We ran DFT-r2SCAN on Nb2TiS4 (C2/m, No. 12) and found that its energy of formation is -1.4 eV per atom. We ran r²SCAN+rVV10 on Re2O4Cl5 (P-1, No. 2) and found that its energy of formation is -1.3 eV per atom. We ran r²SCAN+rVV10 on C3H12Ag2Br2N6S3 (P2/c, No. 13) and found that its energy of formation is -0.3 eV per atom. When Cu2VO3(PO4) (Cm) is calculated with r²SCAN+U, the energy of formation is -1.8 eV per atom. When Co2MnHf3 (P4/mmm, No. 123) is calculated with DFT-r2SCAN, the energy of formation is -0.3 eV per atom. When Co11Sm3B4 (P6/mmm, No. 191) is calculated with DFT-r2SCAN, the energy of formation is -0.2 eV per atom. We ran r²SCAN+rVV10 on La3As2O (Pnma) and found that its energy of formation is -2.2 eV per atom. When Ir2RuCoLa8 (P2/m, No. 10) is calculated with DFT-r2SCAN, the energy of formation is -0.4 eV per atom. When Tl3LiO2 (C2/m, No. 12) is calculated with r²SCAN+rVV10, the energy of formation is -1.0 eV per atom. When Os3Ca2B5 (C2, No. 5) is calculated with DFT-r2SCAN, the energy of formation is -0.4 eV per atom. We ran DFT-r2SCAN on Rh3Na3GeO8 (R-3m, No. 166) and found that its energy of formation is -1.5 eV per atom. We ran DFT-r2SCAN on AlAu8Hf2 (Immm, No. 71) and found that its energy of formation is -0.4 eV per atom. We ran DFT-r2SCAN on Fe2Y7Se2 (Imm2, No. 44) and found that its energy of formation is -0.7 eV per atom. When PdRuNb14 (Cmmm, No. 65) is calculated with DFT-r2SCAN, the energy of formation is -0.1 eV per atom. When HgAgBaF6 (P1, No. 1) is calculated with DFT-r2SCAN, the energy of formation is -2.3 eV per atom. When Cs4BrCl3 (Cmmm) is calculated with r²SCAN+rVV10, the energy of formation is -2.2 eV per atom. When AlPt2MgSr2 (Ibam, No. 72) is calculated with DFT-r2SCAN, the energy of formation is -0.9 eV per atom. When Ba2SeS (Pmmn) is calculated with r²SCAN+rVV10, the energy of formation is -2.4 eV per atom. We ran DFT-r2SCAN on Ag2RhBa2 (C2/m, No. 12) and found that its energy of formation is -0.2 eV per atom. When TlRbCs2Cl4 (P2/m, No. 10) is calculated with r²SCAN+rVV10, the energy of formation is -2.0 eV per atom. We ran DFT-r2SCAN on CsCdAlF6 (Imma) and found that its energy of formation is -3.3 eV per atom. When Pt8La2As (Amm2, No. 38) is calculated with DFT-r2SCAN, the energy of formation is -0.9 eV per atom. When RbLu(NH2)4 (C2/c) is calculated with DFT-r2SCAN, the energy of formation is -0.6 eV per atom. We ran DFT-r2SCAN on Ba2VO7P (Cm, No. 8) and found that its energy of formation is -3.0 eV per atom. We ran r²SCAN+rVV10 on HgCuI3 (C2/m, No. 12) and found that its energy of formation is -0.2 eV per atom. When Al3CuNi2Y3 (P-62m, No. 189) is calculated with DFT-r2SCAN, the energy of formation is -0.5 eV per atom. When Sr2IrInN (P4/mmm) is calculated with DFT-r2SCAN, the energy of formation is -0.6 eV per atom. We ran r²SCAN+rVV10 on Fr2LiGdCl6 (Fm-3m) and found that its energy of formation is -2.5 eV per atom. We ran DFT-r2SCAN on In8PtCa2 (P4/mmm, No. 123) and found that its energy of formation is -0.5 eV per atom. When Cs2KAlSb2 (Ibam) is calculated with r²SCAN+rVV10, the energy of formation is -0.6 eV per atom. When OsLiCsH6 (Cm, No. 8) is calculated with DFT-r2SCAN, the energy of formation is -0.3 eV per atom. When AuPtSr3 (Cmmm, No. 65) is calculated with DFT-r2SCAN, the energy of formation is -0.7 eV per atom.